* dittmarite-type KMgPO4·H2O (010), K termination above O: r2SCAN meta-GGA surface energy per unit area 0.5 J/m2
* tetragonal ammonium tetrafluoroaluminate (102) (P42/mbc, No. 135), a half layer of F termination above HF2, a half layer of F and 3 H: r2SCAN+rVV10 surface energy per unit area 0.7 J/m2
* monoclinic Sc3Te4 (100) (C2/m, No. 12), a half layer of Sc termination above Te, Te, Sc and Sc: r2SCAN+rVV10 surface energy per unit area 0.8 J/m2
* monoclinic cesium yttrium pyrophosphate (010) (P21/c, No. 14), O termination above O, O and O: r2SCAN meta-GGA surface energy per unit area 0.9 J/m2
* 1T-SiTe2 (P-3m1), (01-13) surface, ending in Te over Si: r2SCAN+rVV10 surface energy per unit area 0.2 J/m2
* monoclinic Ti2NbC2 (101) (C2/c, No. 15), Ti2NbC2 termination above Ti2NbC2: r2SCAN meta-GGA surface energy per unit area 3.3 J/m2
* tetragonal YPd5Al2 (101) (I4/mmm, No. 139), a half layer of Pd termination above Pd and Al: r2SCAN meta-GGA surface energy per unit area 1.7 J/m2
* monoclinic CuInTeS (010) (Cc, No. 9), InTe termination above S: r2SCAN+rVV10 surface energy per unit area 0.5 J/m2
* orthorhombic tin selenide (100) (Pnma, No. 62), Sn termination above Se: r2SCAN+rVV10 surface energy per unit area 0.3 J/m2
* monoclinic CoGeS (100) (P21/c, No. 14), Ge termination above Co: r2SCAN meta-GGA surface energy per unit area 1.1 J/m2
* monoclinic C6H12N2NiO6 (100) (P21, No. 4), H (out of CH2) termination above a half layer of H, OH (out of COH), C (out of COH), a half layer of H, CH (out of CH2), C, H and N: r2SCAN+U+rVV10 surface energy per unit area 0.2 J/m2
* orthorhombic Ti5Si4 (010) (Pnma, No. 62), Si termination above Ti: r2SCAN meta-GGA surface energy per unit area 1.9 J/m2
* Ba3SrF8 (I4/mmm), (112) surface, ending in F over 3 F: r2SCAN meta-GGA surface energy per unit area 0.4 J/m2
* tetragonal LaRu2Ge2 (101) (I4/mmm, No. 139), Ge termination above Ru: r2SCAN meta-GGA surface energy per unit area 1.9 J/m2
* tetragonal CuGa2AsSe2 (001) (I-4m2, No. 119), a half layer of Cu termination above Se: r2SCAN meta-GGA surface energy per unit area 0.3 J/m2
* monoclinic BaSeF (110) (C2/m, No. 12), Ba termination above F: r2SCAN+rVV10 surface energy per unit area 0.6 J/m2
* Heusler LaCu2In (100), a half layer of Cu termination above LaIn: r2SCAN meta-GGA surface energy per unit area 1.0 J/m2
* triclinic Ca13Rh2 (10-3) (P-1, No. 2), Ca13Rh2 termination above Ca13Rh2: r2SCAN meta-GGA surface energy per unit area 0.5 J/m2
* monoclinic boron sulfide (102) (P21/c, No. 14), B2S3 termination above B2S3: r2SCAN+rVV10 surface energy per unit area 0.1 J/m2
* tetragonal MgNiO2 (101) (I41/amd, No. 141), NiO termination above MgO: r2SCAN+U surface energy per unit area 1.8 J/m2
* tetragonal MgRu2Ga2 (100) (P4/mbm, No. 127), a half layer of Mg termination above Ga: r2SCAN meta-GGA surface energy per unit area 1.5 J/m2
* monoclinic Cu2(PO4)F (10-1) (C2/c, No. 15), O termination above CuO: r2SCAN meta-GGA surface energy per unit area 0.6 J/m2
* ZrSi2-type hafnium digermanide (010), Ge termination above Hf: r2SCAN meta-GGA surface energy per unit area 1.3 J/m2
* monoclinic Ba2Bi2O2S3 (20-1) (C2/m, No. 12), S termination above Bi: r2SCAN+rVV10 surface energy per unit area 0.5 J/m2